{"formula": "wurtzite GaN", "case": "potassium dopant on a gallium site, charge -2, atom: N with 3 Ga at 1.85 to 1.86 Å and 1 K at 2.41 Å, 2.4 Å from the defect", "xc": "DFT-r2SCAN", "Bader charge of N (ground state) [e]": -1.64, "change in the Bader charge of N (from the perfect crystal) [e]": -0.03}
{"formula": "β-Si3N4 (0001) surface without adsorbates", "case": "surface N atom (bonded to 3 Si; 0.4 Å below the adsorbate-free surface's top heavy atom) beside reacted CHF3 (split into CHF (on N) and 2 × F (on Si)), coverage 0.67 per nm²", "xc": "r²SCAN on r²SCAN+rVV10 geometries", "remark": "the surface is metastable, as it has a lower form; other products may be lower", "Bader charge of N (ground state) [e]": -2.17, "Bader charge of N (with the core hole, counting its charge) [e]": -1.67}
{"formula": "amorphous HfO2 with 6.7 F per nm²", "case": "N atom (bonded to 2 C and Si, and to Hf of the surface; one of 2 alike) of intact adsorbed SiMe2(NMe2)2, coverage 0.84 per nm²", "xc": "r²SCAN on r²SCAN+rVV10 geometries", "remark": "one small patch, and a learned potential made the glass; the surface is metastable, as it has a lower form", "Bader charge of N (ground state) [e]": -1.49, "Bader charge of N (with the core hole, counting its charge) [e]": -1.30, "adsorbate's gain of Bader electrons with the core hole (which overstates the charge transfer)": 0.14, "range of the initial-state N 1s shifts over the like atoms (highest less lowest) [eV]": 0.08}
{"formula": "hexagonal La2O3", "sg": "P-3m1", "case": "Ge on La's site next to N on O's site, charge 0, on the O site with 4 La at 2.37 to 2.45 Å, atom: N with 1 Ge at 1.80 Å and 3 La at 2.49 to 2.67 Å, part of the defect", "xc": "DFT-r2SCAN", "Bader charge of N (ground state) [e]": -1.66}
{"formula": "excess nitrogen atom in a-W36Si14N50", "case": "in one cell, at the most stable site, with nearby atoms Si 1.69, W 1.87, W 2.17 Å away", "xc": "DFT-r2SCAN", "remark": "a learned potential made the glass", "Bader charge of N [e]": -1.68, "rough partial volume of N [Å³]": 5.8, "largest displacement of a host atom (one of Si) [Å]": 0.35}
{"formula": "4H-SiC", "case": "nitrogen dopant on a carbon site next to a nitrogen dopant on a carbon site, 4H polytype, charge 0, on the C site with 4 Si at 1.89 Å and the C site with 4 Si at 1.88 to 1.90 Å, atom: N with 4 Si at 1.82 to 2.02 Å, part of the defect", "xc": "DFT-r2SCAN", "Bader charge of N (ground state) [e]": -2.32}
{"formula": "bare a-Al2O3 surface", "case": "N atom (bonded to 2 C and Si, and to Al of the surface) of intact adsorbed SiMe3(NMe2), coverage 0.90 per nm²", "xc": "r²SCAN on r²SCAN+rVV10 geometries", "remark": "one small patch, and a learned potential made the glass; at best metastable, as a reacted form is lower", "Bader charge of N (ground state) [e]": -1.58, "Bader charge of N (with the core hole, counting its charge) [e]": -1.37, "adsorbate's gain of Bader electrons with the core hole (which overstates the charge transfer)": 0.10}
{"formula": "Mo(110)/a-SiO2/Mo(110) (+1.8 O/nm²)", "case": "added N atom (bonded to 1 Si at 1.74 Å and 3 Mo at 2.14 Å; 1.5 Å outside the electrode's outer plane) at N on O's site (1.5 Å outside the electrode's outer plane) in a stack", "xc": "DFT-r2SCAN", "remark": "one small model of the interface; the stack has a lower, rebuilt form", "Bader charge of N (ground state) [e]": -1.83}
{"formula": "wurtzite AlN", "sg": "P63mc", "case": "Ga on Al's site next to Ga on Al's site, charge 0, atom: N with 2 Al at 1.87 Å and 2 Ga at 1.94 to 1.95 Å, 1.9 Å from the defect", "xc": "DFT-r2SCAN", "Bader charge of N (ground state) [e]": -2.02, "change in the Bader charge of N (from the perfect crystal) [e]": 0.39}
{"formula": "ZnS", "sg": "F-43m", "case": "N on S's site at the intrinsic stacking fault on (111), charge -1", "xc": "DFT-r2SCAN", "Bader charge of N (on the site nearest the fault plane) [e]": -1.50, "distance from N to its nearest atom (on the site nearest the fault plane) [Å]": 1.953, "Bader charge of N (far from the fault) [e]": -1.49, "distance from N to its nearest atom (far from the fault) [Å]": 1.952}